Calculated properties

HSE06 predicts that the hydrogen-phosphorus pair (H_i–P_Si) in low quartz (SiO2) (N↑ − N↓ equivalent to 0 μB at q = 0 and 1 μB at q = -1) (remark: one charge is never the lowest (negative U); one vibration describes it poorly; such values missed their lab check) has a Huang–Rhys factor in charge state 0, starting from the geometry of charge state -1 of 83, a ħω_eff, charge state q = 0, along the 0/-1 configuration coordinate of 25 meV, a ħω_eff, charge state q = -1, along the 0/-1 configuration coordinate of 36 meV and a PL band width W(0 K) for hole capture by the -1 state of 0.66 eV.